First-principles data

- P-3m1 Hf2N2S(0001) on R-3m GaGeTe(0001): r2SCAN+rVV10 with HSE06 band edges valence band offset (Hf2N2S relative to GaGeTe) -1.27 eV, conduction band offset (Hf2N2S relative to GaGeTe) -0.33 eV
- LaSi2 contact on β-Ga2O3(001): r2SCAN with HSE06 band edges (remark: this method failed its lab check) n-SBH -0.07 eV, p-SBH 4.26 eV
- Sb(0001)/Mo-ended MoB2(0001) (rhombohedral MoB2 structure): r2SCAN+rVV10 work of separation 1.95 J/m², equilibrium contact angle 0 °, film–substrate separation 2.32 Å
- Bi2In4S9(001) deposited on GaSb(110): r2SCAN+rVV10 work of separation 0.71 J/m², minimum atom–atom distance between film and substrate 2.36 Å, potential step due to the interface dipole -0.35 eV
- WSi2 contact on Si(001), with interfacial Pd: r2SCAN interface energy E_int 1.46 J/m²
- crystalline Mo3AlN4/a-HfO2 gate stack, with 7 interfacial O atoms per nm²: r2SCAN (remark: a learned potential made the glass; this method failed its lab check) effective work function 4.051 eV
- largely disordered BaTa/a-Al2O3 gate stack, with 2 interfacial O atoms per nm²: r2SCAN (remark: a learned potential made the glass) vacuum WF of the gate electrode with the dielectric removed 2.625 eV, W_sep (unrelaxed) 2.831 J/m²
- crystalline Cu3Pt/a-HfO2 gate stack, with 2 interfacial O atoms per nm²: r2SCAN (remark: a learned potential made the glass; this method failed its lab check) effective work function 5.283 eV
- NiAl contact on N-terminated diamond(001): r2SCAN with HSE06 band edges (remark: this method failed its lab check) n-SBH 3.31 eV, p-SBH 1.99 eV
- TaNi2 contact on Ge(110): r2SCAN with HSE06 band edges (remark: this method failed its lab check) n-SBH 0.55 eV, p-SBH 0.11 eV
- interface of GaAs with In0.125Ga0.875As0.875P0.125 grown on GaAs(110): HSE06+SOC conduction band offset (In0.125Ga0.875As0.875P0.125 relative to GaAs) -0.068 eV, valence band offset (GaAs relative to In0.125Ga0.875As0.875P0.125) -0.005 eV, theoretical band gap of GaAs 1.304 eV, theoretical band gap of In0.125Ga0.875As0.875P0.125 1.231 eV
- Ni(111)/PbF2(110) (fluorite structure): r2SCAN+rVV10 with HSE06 band edges n-SBH 2.40 eV
- Tl(0001) on ZrO2(001) (baddeleyite structure): r2SCAN+rVV10 (remark: this method failed a lab check: a work of adhesion's change between two substrates) work of separation 0.49 J/m², work of adhesion (limited to the metal's work of cohesion) 0.49 J/m², equilibrium contact angle 88 °
- Cu2ZnGeTe4(001)/AlP(100) stack: r2SCAN+rVV10 with HSE06 band edges valence band offset (Cu2ZnGeTe4 relative to AlP) 0.87 eV, conduction band offset (Cu2ZnGeTe4 relative to AlP) -1.00 eV
- ML WSe2 channel with an a-Si0.6Al0.4O1.8 dielectric: r2SCAN (remark: a learned potential made the glass; this method failed its lab check) gate dielectric density 2.327 g/cm3, gate dielectric optical permittivity ε_opt 2.228
- Pb(111)/NiSi(210) (MnP structure): r2SCAN+rVV10 work of separation 1.59 J/m², work of adhesion (limited to the metal's work of cohesion) 0.93 J/m², equilibrium contact angle 0 °, film–substrate separation 1.89 Å